Within SevenNet-l3i5+D3(BJ) (machine-learned potential), NaLiTa2O6 in R3 (R3 order with 23% unlike pairs) is found to have a cell volume per atom of 12.1 Å^3/atom.